Simulation summary

compound, space group, system, method, lowest-energy site to core center distance [Å]
W, Im-3m, "Zn on W's site at the 1/2⟨111⟩ edge dislocation, Burgers vector 1/2⟨111⟩, line along ⟨112⟩, glide plane (110), one defect per 7.7 Å of line", PBEsol, 0.7